1. beta-PbLi: r2SCAN meta-GGA magnetic moment 0.0 μ_B/atom